First-principles data

an O vacancy with added S near the interface of amorphous HfO2 on amorphous InGa3Zn2O8, 0.2 Å into the amorphous HfO2 from interface 1 by TASK (remark: one site in one model; shallow levels aren't counted; the passivant doesn't stay bonded at the defect; the defect moves or rebonds away from this site; includes a wider rearrangement of the stack; a more oxidized form may be more stable) => stable charge state at the VBM of amorphous InGa$_{3}$Zn$_{2}$O$_{8}$ 6 e
interstitial-type O defect near the boundary of non-crystalline Al$_{2}$O$_{3}$ on non-crystalline InGa$_{3}$Zn$_{2}$O$_{8}$, depth 0.8 Å in amorphous InGa$_{3}$Zn$_{2}$O$_{8}$ measured from interface 1, bonds to 1 O and 1 Zn in the +1 charge state and to 1 Al, 1 Ga and 1 Zn in the -2 state by hybrid DFT (HSE06) (remark: one site in one model; shallow levels aren't counted; includes a wider rearrangement of the stack; the defect moves or rebonds away from this site; its depth differs with its charge) => stable charge state at the VBM of amorphous InGa$_{3}$Zn$_{2}$O$_{8}$ 1 e, stable charge state at the CBM of amorphous InGa$_{3}$Zn$_{2}$O$_{8}$ -2 e